Computed values

WY6O12 (space group R-3, #148) by hybrid DFT (HSE06) → calculated band gap E_g 4.56 eV
Ga3InZn2O8 (space group R-3m, #166) by DFT-PBEsol → calculated band gap E_g 1.99 eV
ZrNiSi (space group I4/mmm) by hybrid DFT (HSE06) → calculated band gap E_g 0.00 eV
FeNi5 (space group Cmmm), on the lattice of PdNi5 by vdW-DF-C09 → calculated band gap E_g 0.00 eV
V3Mo (space group Cmcm) by hybrid DFT (HSE06) → calculated band gap E_g 0.00 eV
BaSi2 (space group P63mc) by DFT (r2SCAN) → calculated band gap E_g 0.00 eV; vs experiment: BaSi2 (orthorhombic): band gap 1.3 eV (polycrystal, resistivity vs temperature)
antiperovskite SnCa3O, biaxial ε_∥ = +0.75%, (110) plane by r2SCAN0 → calculated band gap E_g 1.22 eV
strontium aluminum niobate (Sr2AlNbO6) (space group I4/m, #87), ε_[110] = +1.2%, uniaxial by hybrid DFT (HSE06) → calculated band gap E_g 4.52 eV
L12 TaRh3 (space group Pm-3m) by DFT (r2SCAN) → calculated band gap E_g 0.00 eV
Ag3Cs3Sb2 (space group R-3m, #166) by DD-RSH-CAM → calculated band gap E_g 2.14 eV
NbLuS4 (space group P2/c, #13) by hybrid DFT (HSE06) → calculated band gap E_g 1.39 eV
kesterite-type CZTSe, biaxial ε_∥ = -1%, (001) plane by hybrid DFT (HSE06) → calculated band gap E_g 0.78 eV; vs experiment: unstrained Cu2ZnSnSe4 (I-4): band gap 1.04 eV
Si7C (space group Pmm2), on the lattice of Ge7C by N12-SX → calculated band gap E_g 0.61 eV
SrZnAsI (space group R-3m) by HISS → calculated band gap E_g 1.51 eV
Al3PAsSb (space group Cm), +4.5% shear strain between [010] and [001] by hybrid DFT (HSE06) → calculated band gap E_g 1.17 eV
dihafnium silicide (Hf2Si) (space group I4/mcm, #140), ε_[110] = +2%, uniaxial by hybrid DFT (HSE06) → calculated band gap E_g 0.00 eV
Ni3Li2Si (space group R-3m, #166) by hybrid DFT (HSE06) → calculated band gap E_g 0.00 eV
Ir3Nb2Mg (space group P4/mmm, #123) by hybrid DFT (HSE06) → calculated band gap E_g 0.00 eV
Al2GaPSb2 (space group P3m1, #156) by mBJ → calculated band gap E_g 0.80 eV
In3P2As (space group P-3m1, #164) by DFT-PBEsol → calculated band gap E_g 0.00 eV
CuAgZn2 (space group Fm-3m) by hybrid DFT (HSE06) → calculated band gap E_g 0.00 eV
Ru2Ge3 (space group P-4c2, #116), under biaxial strain of +3% in the (001) plane, other dimensions fixed by TASK → calculated band gap E_g 0.32 eV; vs experiment: unstrained Ru2Ge3 (high-temperature, P-4c2): band gap 0.34 eV (thermal gap)
NbLa2KO6 (space group C2/m, #12) by evGW0@r2SCAN → calculated band gap E_g 5.88 eV
Bi2InSr (space group C2/m, #12) by hybrid DFT (HSE06) → calculated band gap E_g 0.00 eV